Calculated properties

Q: What does B3LYP-D4/C-PCM give for the intermediate in the aqueous cleavage of the Ti-O bond of Ti(OH)3-OTi(OH)3 (a cluster model of TiO2) by NH2OH (by its O) (3 further explicit waters, etchant at 1 mol/L, a path on which the metal first binds the new group; at this point: with the bond whole and a new group other than water on the metal)?
A: The Ti–O_LG distance (LG: leaving group) is 1.785 Å.

Task: estimate the B3LYP-D4/C-PCM result for the first intermediate in the aqueous cleavage of the Ti-O bond of TiF3-OSi(OH)3 (a cluster model of a silicate of Ti) by HF (3 further explicit waters, etchant at 1 mol/L, a path on which the metal first binds the new group; at this point: with the bond whole and a new group other than water on the metal).
Answer: Ti–O_LG distance (LG: leaving group) 1.817 Å

Task: estimate the ωB97X-D3(BJ) result for the product complex of the gas-phase ligand exchange Ti(CH3CH(CH3)O)4 + SiH2Cl2 → Ti(CH3CH(CH3)O)3Cl + SiH2ClOCH(CH3)2 (singlet).
Answer: d(Ti–O) for the bond broken by the reaction 2.21 Å, Mayer bond order (MBO) of the Ti–O bond cleaved during the reaction 0.27, d(Si–Cl) for the bond broken by the reaction 4.43 Å, Mayer bond order (MBO) of the Si–Cl bond cleaved during the reaction 0.00, d(Ti–Cl) for the bond formed by the reaction 2.26 Å and titanium-chlorine bond order from Mayer analysis for the bond that the reaction forms 0.98